DFT results

CCSD(T)//ωB97X-D3(BJ) run on the gas-phase ion-pair formation e⁻ + Pt(CO)2(NH3) → Pt(CO)2⁻ + NH3⁺ + e⁻ (remark: not checked against measurements) finished: thermodynamic threshold (T = 0 K) = 9.67 eV
B2GP-PLYP-D3(BJ)//ωB97X-D3(BJ) run on the gas-phase dissociative electron attachment e⁻ + TaCl4(NC4H8) → TaCl4 + NC4H8⁻, ligand: pyrrolidino (remark: not checked against measurements) finished: thermodynamic threshold (T = 0 K) = 3.07 eV
r2SCAN-D4//ωB97X-D3(BJ) run on dissociative electron ionization of gaseous Zn(O2CH) to rearranged O2CH⁺ + Zn + 2e⁻ (remark: not checked against measurements) finished: thermodynamic threshold (T = 0 K) = 9.91 eV
CCSD(T)//ωB97X-D3(BJ) run on gas-phase DEA channel CoH(CO) + e⁻ → CoH⁻ + CO (remark: not checked against measurements; a ground state's spin is unsure) finished: thermodynamic threshold (T = 0 K) = 0.94 eV
ωB97M-V//ωB97X-D3(BJ) run on gas-phase dissociative ionization e⁻ + SiMeI2 → SiI2 + CH3⁺ + 2 e⁻ (remark: not checked against measurements) finished: thermodynamic threshold (T = 0 K) = 11.78 eV
ωB97M-V//ωB97X-D3(BJ) run on gas-phase dissociative electron attachment e⁻ + Ta(OEt)3 → Ta(OEt)2 + OEt⁻ (remark: not checked against measurements; a ground state's spin is unsure) finished: thermodynamic threshold (T = 0 K) = 3.17 eV
r2SCAN-D4//ωB97X-D3(BJ) run on electron-impact fragmentation of WF2(NH2) gas into the positive ion WF2⁺ and the negative ion NH2⁻ (remark: not checked against measurements; a ground state's spin is unsure) finished: thermodynamic threshold (T = 0 K) = 11.73 eV
PBE0-D3(BJ)//ωB97X-D3(BJ) run on dissociative electron capture by gaseous MoO2 to give MoO⁻ and atomic oxygen (remark: not checked against measurements; a ground state's spin is unsure) finished: thermodynamic threshold (T = 0 K) = 5.24 eV